Computed values

r²SCAN gives AgCuP$_{4}$ [P$\bar{1}$] a magnetic moment per atom of 0.00 μB per atom.

r²SCAN gives Al$_{2}$Ga$_{3}$Ni$_{8}$Mn$_{2}$Si [R3m] (remark: the magnetic order is undecided) a maximum local magnetic moment of 3.59 μB, a magnetization of 0.00 T, an abs((N_↑ − N_↓)/(N_↑ + N_↓)) at E$_{F}$ of 0.00 % and an energetic preference for ferromagnetism over the lowest-lying alternative ordering of -41 meV per magnetic atom.

PBEsol gives MoBi$_{2}$O$_{6}$ [Pca2$_{1}$] a shear elastic modulus of 47 GPa and a Young's modulus of 106 GPa.

r2SCAN+rVV10 gives Na$_{2}$RbAs [Fm$\bar{3}$m] a bulk modulus B of 24 GPa.

r2SCAN+rVV10 gives Pt$_{2}$Ru [P4/nmm] a volume of 14.5 A^3/atom.

r²SCAN predicts that Gd3YO6 [Ia-3] has an enthalpy of formation of -3.76 eV atom⁻¹.

Boltzmann equation in PET-MAD, on a structure that the potential relaxed and DFT didn't gives RhInO$_{3}$ [R3c] (temperature: 300) a wave-like tunneling fraction of κ$_{L}$ at 300 K from the Boltzmann transport equation with a machine learning potential of 0.83 %, a MLIP-BTE ratio of four-phonon to total scattering for heat-conducting modes at T = 300 K of 3.2 %, a κ-weighted median phonon MFP (MLIP, BTE, 300 K) of 114.8 nm, an aa component of the lattice thermal conductivity tensor at 300 K (phonon Boltzmann equation, ML interatomic potential) of 24.98 W/mK, a lattice thermal conductivity along the b axis at 300 K from the Boltzmann transport equation with a machine-learning potential of 24.98 W/mK and a lattice thermal conductivity along [001] at 300 K obtained by solving the BTE with MLIP force constants of 23.51 W/mK.

the Bethe-Salpeter equation for an X-ray absorption spectrum (on r2SCAN's bands) predicts that COS [R3m] has an O K-edge XANES first-peak cross section (BSE) of 6.04 Mb.

r2SCAN+rVV10 predicts that AlGa$_{3}$Au$_{3}$CuTe$_{8}$ [P2] has a phonon thermal conductivity κ$_{ph}$ in the direction where it is highest, from the Boltzmann equation with r2SCAN at 300 K of 0.92 W/mK.

r²SCAN predicts that Nb$_{2}$Ti$_{2}$Bi$_{2}$SrO$_{12}$ [P$\bar{4}$m2] has a ΔR between polarizations at 633 nm of 2 points, an avg. imaginary dielectric constant from band-to-band transitions (800–2500 nm) of 4.8, an average C$_{abs}$/V of a small sphere in water (λ = 700–1350 nm) of 28.5 μm² per μm³ and an average C$_{abs}$/V of a small sphere in water (λ = 400–700 nm) of 5.8 μm² per μm³.

r2SCAN+rVV10 gives Nb$_{3}$Bi$_{2}$Te$_{5}$ [P1] a shear elastic modulus of 16 GPa and a Young's modulus of 41 GPa.

r²SCAN predicts that ZrLu$_{2}$N$_{3}$ [P$\bar{3}$m1] has a bulk modulus B of 214 GPa.

r²SCAN gives IrSrO$_{4}$(001) surface [Cm] (remark: may be polar) a surface energy σ of 0.44 J/m2.

r²SCAN gives the (301) surface of Mg2Pb [P42/mnm] (remark: perhaps lowered by a distortion) a surface energy σ of 0.39 J/m2.

HSE06 predicts that SnSi4Se6S4 [I-4] has a magnetic moment per atom of 0.00 μB per atom.

r²SCAN predicts that Hg$_{4}$AuPd$_{3}$Sc$_{4}$ [P4mm] has a shear elastic modulus of 43 GPa and a Young's modulus of 113 GPa.

r²SCAN predicts that PbBa$_{2}$Ge$_{2}$ [P4/mbm] has a bulk modulus B of 35 GPa.

strained cells' levels (r2SCAN, without spin-orbit coupling) predicts that ZnAl2SnSb4 [I-42m] (temperature: 600, bands: hse06, carriers: holes, doping: 19) has a DP constant for holes of 2.0 eV.

r²SCAN predicts that Pt2ZnGa2Ge [Pnma] has a calculated density of 10.63 g/cm3, an energy relative to the most stable decomposition products of 9 meV per atom, an atomization energy per atom of 4.24 eV atom⁻¹ and a Fermi-level density of states of 0.36 per eV per atom.

HSE06+D3 gives Tl2O [P-3m1] a calculated bandgap energy of 0.69 eV.

r2SCAN+rVV10 gives YPdGe2 [Cmcm] a calculated density of 7.38 g/cm3, an atomization energy per atom of 5.01 eV atom⁻¹ and a Fermi-level density of states of 0.29 per eV per atom.

PBEsol predicts that Be$_{4}$Hf$_{3}$C$_{5}$ [R$\bar{3}$m] has a shear elastic modulus of 202 GPa and a Young's modulus of 469 GPa.

r²SCAN gives ScFe$_{3}$O$_{6}$ [Ia$\bar{3}$] a volume of 10.7 A^3/atom.

r²SCAN predicts that the (1 0 2) HgAl₂SiAs₄ surface [I4̄2m, No. 121] has an ionization potential (IP) of 5.41 eV.

derived from AMSET without the carriers' screening of phonons (r2SCAN's bands fitted to HSE06's, with spin-orbit coupling), and from the phonons' Boltzmann equation (r2SCAN+rVV10) predicts that Cd$_{4}$TeSe$_{3}$ [Pmm2] has a peak n-type ZT at 600 K with the lattice thermal conductivity scaled from 300 K of 0.14.

r2SCAN+rVV10 gives AgCu$_{3}$Mg$_{4}$Sb$_{4}$(001) surface [I$\bar{4}$c2] a surface energy σ of 0.73 J/m2.

r2SCAN, harmonic gives Ta$_{6}$Mg$_{3}$O$_{11}$ [P$\bar{3}$m1] a lowest zone-centre optical mode frequency calculated with r2SCAN (negative if imaginary) of 116 cm-1, a frequency of the top phonon branch at Γ at the r2SCAN level, ignoring LO-TO splitting of 699 cm-1, a lowest r2SCAN phonon frequency at zone-boundary points q = G/2 (negative if imaginary) of 48 cm-1, a frequency of the leading phonon instability in r²SCAN (negative, 0 if no mode is unstable) of 0 cm-1, a maximum phonon wavenumber at the r2SCAN level of 728 cm-1 and a r2SCAN phonon frequency averaged over all modes of 357 cm-1.

linear response in r2SCAN gives TbAl₂Ge₂ [P3̄m1, No. 164] a dimensionless e-ph coupling constant of 0.32.

rev-vdW-DF2 gives Ge$_{2}$Si$_{2}$BrCl [P$\bar{3}$m1] a volume of 25.5 A^3/atom.

r2SCAN+rVV10 predicts that Zr$_{3}$Tl$_{4}$Te$_{8}$ [P4$_{1}$32] has an enthalpy of formation of -0.74 eV atom⁻¹.

r2SCAN+U predicts that PtCuF$_{6}$ [P$\bar{1}$] (remark: the magnetic order is undecided) has a magnetic moment per atom of 0.12 μB per atom.

r²SCAN gives NbSnBaRbO$_{6}$ [P6$_{3}$mc] a calculated smallest direct gap of 3.29 eV.